Compound	Space group	System	Method	Remark	Result
zinc-blende BP	-	Br_P defect	DFT-HSE06	-	r_min(Br–B), charge state q = +1 2.15 Å; Br off-site displacement, q = +1 0.03 Å; r_min(Br–B), charge state q = 0 2.15 Å; Br off-site displacement, q = 0 0.02 Å
ordered Sc0.125Al0.875N	#8	Mn_i defect, an ordered alloy	DFT-HSE06	a lower state may be missing; this method missed its lab check on levels	zero-phonon line (ZPL) for hole capture at q = +1 3.06 eV; Franck–Condon shift for hole capture at charge +1 0.52 eV; ⟨ħω⟩ (h⁺ capture, initial q = +1) 92 meV; lower limit of the Huang-Rhys parameter for hole capture at q = +1 5.7; classical activation energy for non-radiative capture of a hole by the defect with charge +1 3.10 eV; free-to-bound emission peak (radiative hole capture, initial q = +1) 2.54 eV
α-quartz SiO2	-	S_O–C_O center, charge +1, spin 1/2, about C1 symmetry, nucleus: S with 1 C at 1.76 Å and 2 Si at 2.18 to 2.27 Å, part of the defect, 1.76 Å from the atom with the most spin	PBEsol on HSE06 geometries	the sign means little, as η is near 1	³³S nuclear quadrupole coupling constant 21.7 MHz
amorphous ZrF4	-	ligand transfer F* + Hhfac → hfac* + HF, which hands hfac to a top Zr atom (originally bonded to 6 F), 1.39 nm² cell	RPBE//r2SCAN+rVV10	r2SCAN+rVV10 missed its lab check on barriers; one site of one small amorphous model; the saddle may be that of another motion	activation energy from the adsorbed state 0.75 eV; transition state energy with respect to the separated reactants 1.22 eV; Ea,rev (from the adsorbed products) 0.10 eV
wurtzite AlN	P63mc	Hf on Al's site next to interstitial H, charge -1, spin 1/2, about C1 symmetry, nucleus: Al with 4 N at 1.88 to 1.90 Å, 3.2 Å from the atom with the most spin	DFT-HSE06	the sign means little, as η is near 1	e²qQ/h of ²⁷Al 1.95 MHz; asymmetry parameter of the electric-field-gradient (EFG) tensor 0.98
outward O diffusion at RuAl(100) (Al-terminated)	-	the most weakly bound atom of an adsorbed layer of 5.6 O atoms/nm² (4 per cell), with the others left on the surface, from its most stable site up to 2.15 Å deep to that on the surface	BEEF-vdW on rescaled rev-vdW-DF2 geometries	not checked against measurements; metastable, as a structure with another adatom moved lies lower; the saddle leads to a state with another adatom moved; not the effective barrier, as the route passes a lower minimum that would trap the atom	saddle-point energy relative to the initial site, ZPE not included 0.22 eV
α-CaF2	-	diffusion of interstitial beryllium, path: the lowest for long-range travel, charge +2	DFT-PBEsol	not checked against measurements	migration barrier Em 0.89 eV
Ti at the Σ9 (221)[1-10] symmetric tilt boundary in face-centred cubic Ir	-	substituting for Ir, 2.25 solute atoms per nm²	PBEsol + Landauer transport	the same calculation in r2SCAN missed its lab check on pure metals' clean boundaries; may not be converged	change in specific resistance relative to the clean grain boundary 0.154 fΩ m²; area-specific resistance 0.764 fΩ m²; ⟨R⟩, average electron reflection probability 60.2 %; Landauer conductance divided by cross-sectional area 0.7875 ×10¹⁵ S/m²
zinc-blende Ge0.5Si0.5	-	Au_Ge defect, ordered model, charge +1, no free-carrier scattering	r2SCAN + T-matrix and Boltzmann transport	this method missed its lab check on dopants that give free carriers; rough, as it's largely extrapolated to long waves; rough, as its electronic state depends on the k-points; the real, disordered material conducts heat much less well	kL (300 K, defect conc. 1e21 cm⁻³) 4.82 W m⁻¹ K⁻¹
one silver atom incorporated on the nickel sublattice of NiAl at 1.4 Å below the aluminum-terminated (100) face	-	-	rev-vdW-DF2	metastable, as a structure with a displaced host atom lies lower	Δz of Ag from the topmost clean-surface atoms (positive outward) -0.80 Å; off-centre displacement of the silver atom 0.56 Å; nearest Ag–Al separation 2.57 Å; nearest Ag–Ni separation 2.89 Å; Bader effective charge of Ag -1.33 e; maximum host-atom displacement Δr_max 0.39 Å
orthorhombic-phase (100) Hf0.5Zr0.5O2 on top of a-SiO2	-	O atom (bonded to 3 Si at 1.80 to 1.86 Å; 4.7 Å from the defect's centre; 4.7 Å into the amorphous SiO2 from the other interface) at an O vacancy (charge +2; 4.6 Å into the amorphous SiO2 from the interface) in a stack	HSE06 ΔSCF	atoms' shifts narrowly missed their lab check; one small model of the interface; the alloy is an ordered stand-in; atoms move off their sites; includes this model's interface dipole; not converged with the cell's size	O 1s core-level shift from the average line within undefected orthorhombic-phase Hf0.5Zr0.5O2 4.43 eV
wurtzite GaN	-	In_Ga–Be_Ga center, charge 0, spin 1/2, about C1 symmetry	DFT-HSE06	-	summed spin population Σρ(Be) 0.01 electrons; summed spin population Σρ(Ga) -0.01 electrons; summed spin population Σρ(In) 0.00 electrons; summed spin population Σρ(N) 1.01 electrons
HfZrO4	Pc	W on Hf's site next to a vacancy of O, polar orthorhombic phase, Hf and Zr in alternate (001) planes, charge +1, spin 1/2, on the O site with 2 Hf and 2 Zr at a mean 2.19 Å, about C1 symmetry, nucleus: Zr with 7 O at 2.02 to 2.27 Å, 3.44 Å from the atom with the most spin	r2SCAN on HSE06 geometries	hardly checked against measurements for such a metal; the isotropic part is numerically unsure by about 3 MHz; the isotropic part lacks core polarization; in a test radical the isotropic part was over 25% off the all-electron value	isotropic ⁹¹Zr HFCC -5.42 MHz
dissociation of adsorbed CH3CH2I into C2H5* and I* on Ru(0001) carrying 0.6 p-cymene per nm²	-	1.59 nm² cell, cymene: p-cymene	RPBE//rev-vdW-DF2	the clean surface's cell may differ in width	change in apparent activation energy relative to the clean surface, both measured from the gas phase 0.60 eV
WN	#221	diffusion of interstitial fluorine, at rest F takes a site of N and pushes that atom out, under 1 bar each of HF and H2, as if the solution stayed dilute and no compound formed	RPBE + harmonic transition-state theory on rescaled r2SCAN geometries and vibrations	not checked against measurements; the lowest interstitial has a host atom off its site, which may take a high barrier to reach; in the undisturbed crystal it would dissolve less, bind to vacancies much more strongly and perhaps move faster; a lower path may have been missed; reaching this path from the most stable site may cost more	log10 permeability in atoms/(m·s) at 400 °C -31.2; log10 permeability in atoms/(m·s) at 800 °C -12.8
Ta2N	P-31m	Mg on Ta's site	RPBE on r2SCAN geometries	not checked against measurements	heat of solution of magnesium (references: bulk Mg and bulk Ta) 1.01 eV
reaction Al(dmap)Cl* → AlCl* + dmap* on Al/Cu-terminated θ-CuAl2(101)	-	dmap: 1-dimethylamino-2-propoxide	rev-vdW-DF2	this method puts whole depositions too far uphill	energy change of the surface reaction, each species adsorbed on its own 0.62 eV
amorphous gallium zinc oxide with an atomic Ga:Zn ratio of 2:1	-	O atom (neighbours Zn at 1.96 Å (which has 5 O), Zn at 1.98 Å (5 O), Ga at 2.00 Å (4 O), Zn at 2.02 Å (4 O)), defect-free, quenched sample 2, 1 eV broadening, energy scale calibrated to ZnO's measured peak	r2SCAN with half a core hole	not checked against measurements; a learned potential made the glass	O K-edge absorption cross section at the 1st of 3 peaks 0.95 Mb; O K-edge absorption cross section at the 2nd of 3 peaks 1.03 Mb; oxygen K-edge X-ray absorption cross section at peak 3 of 3 0.47 Mb
β-Si3N4(0001) (NH2: 6.0/nm², NH: 6.0/nm²)	-	reaction N-H* + [Cu(iPr-amd)]2 → N-Cu2(iPr-amd)* + HiPr-amd (first ligand exchange; iPr-amd = N,N'-diisopropylacetamidinato), 1.50 nm² cell	r2SCAN+rVV10	this method missed its lab check on barriers	effective barrier with desorption included (largest climb from any state to a later one along the reaction path) 1.79 eV
bare w-ZnO(10-10)	-	Cl atom (bonded to Hf, and to Zn of the surface; one of 4 alike) of intact adsorbed HfCl4, coverage 0.75 per nm²	r2SCAN on r2SCAN+rVV10 geometries	-	ground-state q_Bader(Cl) -0.64 e; final-state partial charge on Cl from Bader analysis, including the charge of the core hole 0.04 e; adsorbate Bader electron gain in the core-hole state (overstates charge transfer) 0.26; initial-state ΔBE(Cl 2p3/2) range across like atoms (max − min) 0.08 eV
H3PO4-mediated hydrolysis of the Si-O bond in the Si(CF3)(OH)2-OSiH3 cluster (low-k film or silane monolayer model) in aqueous solution	-	3 further explicit waters, etchant at 1 mol/L, associative path	ωB97M-V/SMD//B3LYP-D4	this method missed its lab check	ΔE_elec of the reactant complex vs. separated reactants -54.6 kJ mol⁻¹; electronic energy of transition state 1 (silicon–oxygen bond formation) referenced to the infinitely separated reactants -38.4 kJ mol⁻¹; electronic energy of the first intermediate (adduct) relative to the separated reactants -40.2 kJ mol⁻¹; relative electronic energy of TS2 (2 H transfers, separated reactants as zero) -4.5 kJ mol⁻¹; electronic energy of the second intermediate (adduct) relative to the isolated reactants -31.5 kJ mol⁻¹; relative electronic energy of TS3 (H transfer, separated reactants set to zero) -23.9 kJ mol⁻¹
outward O diffusion at TaSi2(10-12) (Si-terminated)	-	the most weakly bound atom of an adsorbed layer of 9.8 O atoms/nm² (10 per cell), with the others left on the surface, from its most stable site up to 2.15 Å deep to that on the surface	rev-vdW-DF2	not checked against measurements; a whole plane shifted sideways, so it may depend on the slab's size	overall energy barrier without zero-point correction 2.48 eV; ZPE correction to Ea -0.03 eV; frequency factor at 300 °C 7.2e+12 s⁻¹
zinc-blende GaP	F-43m	Te on P's site next to a vacancy of P, charge +1, spin 1/2, about C1 symmetry, nucleus: Te with 4 Ga at 2.62 to 2.89 Å, part of the defect, 4.24 Å from the atom with the most spin	r2SCAN on HSE06 geometries	this charge is never the stable one; the isotropic part lacks core polarization; in a test radical the isotropic part was over 25% off the all-electron value	Fermi contact hyperfine coupling of ¹²⁵Te -135 MHz; anisotropic ¹²⁵Te hyperfine constant b (A∥ = a + 2b) -14.6 MHz
gas-phase protolysis Nb(N(CH3)2)5 + N2H4 → Nb(N(CH3)2)4(NH2NH) + HN(CH3)2	-	-	transition-state theory with Eckart tunneling on PW6B95-D3(BJ)//ωB97X-D3(BJ)	the same calculation in ωB97M-V missed its lab check on rates	base-10 logarithm of the limiting high-pressure rate constant k∞ in cm³ molecule⁻¹ s⁻¹ at 100 °C -20.5; base-10 logarithm of the limiting high-pressure rate constant k∞ in cm³ molecule⁻¹ s⁻¹ at 200 °C -19.5; base-10 logarithm of the limiting high-pressure rate constant k∞ in cm³ molecule⁻¹ s⁻¹ at 300 °C -18.8; base-10 logarithm of the limiting high-pressure rate constant k∞ in cm³ molecule⁻¹ s⁻¹ at 400 °C -18.3
amorphous 2:3:1 indium-gallium-zinc oxide	-	O atom (neighbours Ga at 1.91 Å (which has 4 O), Zn at 2.08 Å (4 O), In at 2.25 Å (5 O), In at 2.31 Å (5 O); 2.26 Å from the defect) at an O vacancy (charge +2; the missing O was bonded to 1 In and 2 Ga; nearest metals In at 2.2 Å, Ga at 2.2 Å, Ga at 2.3 Å, In at 3.4 Å and Zn at 3.4 Å), 1 eV broadening, energy scale calibrated to ZnO's measured peak	LAK with a full core hole on r2SCAN geometries	such values missed their lab check; a learned potential made the glass	leading-edge position of the O K-edge XAS at σ_abs = 0.25 Mb 531.76 eV; center of mass of the O K-edge XAS spectrum between 528 and 548 eV 538.17 eV; photon energy of the 1st of 2 absorption maxima at the oxygen K edge 534.4 eV; E_peak (O K-edge XAS, 2nd of 2 peaks) 538.1 eV
Pd2Al3	#164	O at a vacancy of Pd near Pd on Al's site, replacing one 2d Al atom	RPBE + defect scattering theory	not checked against measurements	isotropic average of the dilute-limit defect resistivity per at.% 27.8 μΩ cm per at.%
amorphous In2O3	-	O atom (bonded to 3 In; 2.05 Å from the defect) at interstitial H (charge -1; as a hydroxyl; nearest metals In at 2.5 Å, In at 2.6 Å, In at 2.7 Å, In at 2.9 Å and In at 3.0 Å)	DFT-r2SCAN	not checked against measurements; a learned potential made the glass; it may ionize in a larger cell; metals trap two of the electrons, and in HSE06 such forms are almost never as stable as charge +1; without the cell's charged background, about 0.2 eV higher per unit of positive charge; with the core hole its sign may differ	initial-state O 1s binding energy relative to the average for oxygen in the defect-free film -0.15 eV; initial-state O 1s core-level binding energy shift relative to the same atom in the defect-free structure 0.08 eV
zinc cluster containing 2 atoms, supported on copper(111)	-	lowest heaped or upright form	r2SCAN+rVV10	-	shortest Zn-Zn internuclear distance in the cluster 2.50 Å; nearest-neighbor distance to a surface Cu atom 2.41 Å; qB(cluster) 0.30 e; μ_spin(cluster), Hirshfeld 0.0 μ_B; adhesion energy relative to the free cluster frozen in its supported geometry (positive = bound) 2.16 eV
the gas-phase addition Mo((CH3)3CN)2Cl2 + Si2H6 → Mo(SiH3NC(CH3)3)((CH3)3CN)(SiH3)Cl2	-	-	ωB97X-D3(BJ)	-	Hirshfeld charge on Mo in the product 0.61 e; reaction-centre Si charge in the product by Hirshfeld partitioning 0.34 e
a Si dangling bond (backed by one Ge, one O and one Si) near the interface of SiO2 on Si0.5Ge0.5(001) strained to Si	-	0.7 Å into the Si0.5Ge0.5 from interface 2, total charge 0, reaction: Si-H + HF → Si-F + H2	DFT-HSE06	one path at one site in one model; not checked against measurements	initial-state energy relative to the isolated neutral passivated site and gas-phase HF 0.23 eV; transition-state energy ETS referenced to the isolated neutral passivated dangling bond and HF(g) 1.54 eV; total-energy change from separated reactants to separated products -0.86 eV
gaseous Ge(SiH3)4	-	name: tetrakis(silyl)germane	G0W0@ωB97X-D3(BJ)//ωB97X-D3(BJ)	-	IE of occupied level 1, numbered from the top with degenerate levels merged 9.9 eV; IE of occupied level 2, numbered from the top with degenerate levels merged 12.6 eV; IE of occupied level 3, numbered from the top with degenerate levels merged 12.9 eV; IE of occupied level 4, numbered from the top with degenerate levels merged 15.3 eV; IE of occupied level 5, numbered from the top with degenerate levels merged 17.8 eV; IE of occupied level 6, numbered from the top with degenerate levels merged 19.3 eV
the gas-phase ligand exchange HfF4 + SnCl4 → HfClF3 + SnCl3F	-	-	ωB97M-V//ωB97X-D3(BJ)	not checked against measurements	ΔH of reaction at 298 K 52.5 kJ mol⁻¹; ΔG_rxn (100 °C, 1 bar) 43.3 kJ mol⁻¹; ΔG_rxn (200 °C, 1 bar) 40.8 kJ mol⁻¹; ΔG_rxn (300 °C, 1 bar) 38.3 kJ mol⁻¹; ΔG_rxn (400 °C, 1 bar) 35.8 kJ mol⁻¹